Computed values

Hg₄AgAl₃ [No. 123] by optB86b-vdW => enthalpy of formation 0.14 eV/atom
Cs₂HfF₄Cl₂ [No. 12] by TM (remark: doubtful: it relaxed to a cell whose proportions differ from the given one's by over 8%) => hole conductivity effective mass (directional harmonic mean) 2.113 m_0
Ta₂Mo₅ [No. 166] by MS2 => V/N 16.1 Å^3/atom
UWB4 [Cmmm] by HSE06 (remark: doubtful: it includes the strain energy of another functional's geometry) => enthalpy of formation -0.63 eV/atom
Zr₃TiCo₄Ge₄ [No. 6], uniaxially strained by +0.8% along [100] by MS1 => D(E) averaged from about 0.4 eV below to about 0.4 eV above E_F 0.660 states/eV per atom
Ta₃AgAu [No. 42], I4mm ordering by EAM (force field) (remark: doubtful: it relaxed to a cell whose proportions differ from the given one's by over 8%) => V/N 18.2 Å^3/atom
Sc₄PtNi₂Sn [No. 166] by WC => D(E) averaged from about 0.2 eV below to about 0.2 eV above E_F 0.725 states/eV per atom
Mg₂Ni₁₀As₃P [No. 5], biaxial ε_∥ = +3%, (010) plane by PBEsol => D(E) averaged from about 0.4 eV below to about 0.4 eV above E_F 0.634 states/eV per atom, E(ε) − E(0) 14.24 meV atom⁻¹, direction-averaged in-plane stress σ_ip (positive for tension) 6.002 GPa
Fe₉Al₃O₂ [No. 164] by HSE06 => maximum site-projected spin moment 2.761 Bohr magnetons
NaCaPbNbO₆ [No. 216] by HSE06 => V/N 13.3 Å^3/atom
C₂₀H₁₆Br₂ [No. 2], biaxial ε_∥ = -1.6%, (001) plane by DSH => theoretical energy band gap 5.53 eV
Zr₄HfAlN₆ [No. 12], biaxial ε_∥ = +0.5%, (001) plane by MVS => D(E) averaged from about 0.4 eV below to about 0.4 eV above E_F 0.249 states/eV per atom
TaPtSe₄ [No. 10] by PBEsol => D(E) averaged from about 0.2 eV below to about 0.2 eV above E_F 0.515 states/eV per atom
BaSrRhH₅ [No. 44], uniaxially strained by +2.4% along [100] by EV93 => theoretical lowest direct band-gap energy E_dir 0.803 eV
MnPtCu₂ [No. 123], at 5 GPa by r2SCAN => V/N 12.9 Å^3/atom
Sr2Pt4AgSb3 [P-4m2], -4.5% uniaxial strain along [001], other dimensions held by WC (remark: doubtful) => D(E) averaged from about 0.2 eV below to about 0.2 eV above E_F 0.365 states/eV per atom
AgSn [No. 65] by MS1 (remark: doubtful) => D(E) averaged from about 0.2 eV below to about 0.2 eV above E_F 0.421 states/eV per atom
Ba₅V₅O₁₄ [No. 164] by r2SCAN => D(E) averaged from about 0.4 eV below to about 0.4 eV above E_F 0.265 states/eV per atom, spin polarisation near the Fermi level 96.73 %, maximum site-projected spin moment 2.013 Bohr magnetons
V₃SnO₈ [No. 3], (100) biaxial strain, ε_∥ = +2.25%, ε_⊥ = 0 by r2SCAN => net magnetic moment μ 0.25 μ_B/atom
PbZnTe2 [R3m] by HSE06+D3 => lowest ω_opt(Γ) (< 0 if imaginary) 19.59 cm-1
ZnInPO [No. 26] by v2-sregTM => D(E) averaged from about 0.2 eV below to about 0.2 eV above E_F 0.059 states/eV per atom
Zr₃Si [No. 59] by r2SCAN => V/N 20.0 Å^3/atom
AuAg [No. 141], Fddd symmetry before relaxation by r2SCAN => volumetric mass density 14.54 g/cm^3, mean nearest-neighbour (NN) spacing 2.900 Å, lattice constant a 4.139 Å, c lattice constant 8.129 Å, shortest interatomic distance involving Au 2.900 Å
Zr3AlN [Cmcm], -1.5% uniaxial strain along [001] by PBEsol => V/N 17.0 Å^3/atom
La₄CoBi₂ [No. 139] by BEEF-vdW => V/N 33.0 Å^3/atom
NiCO₅ [No. 1], ↑↑↓↓ by rVV10 => mean nearest-neighbour (NN) spacing 1.373 Å
CsHI₂ [No. 140], uniaxially strained by -0.5% along [100] by SevenNet-0 (machine-learned potential) => V/N 45.9 Å^3/atom
Hf₂Ir₂Co₂InPb [No. 115] by LDA => D(E) averaged from about 0.2 eV below to about 0.2 eV above E_F 0.774 states/eV per atom, spin polarisation near the Fermi level -26.40 %, maximum site-projected spin moment 0.989 Bohr magnetons
Cd5HgSSe5 [R3] by PBEsol => V/N 27.7 Å^3/atom
Hf3Fe2Ni [I4/mmm], I4/mmm order with 67% unlike pairs by WC => D(E) averaged from about 0.4 eV below to about 0.4 eV above E_F 0.803 states/eV per atom
C₁₀H₈Br₂F₂Sb₂Pt [No. 2] by rVV10 => bulk elastic modulus 17 GPa
MnFePtNi₅ [No. 38] by r2SCAN => V/N 11.7 Å^3/atom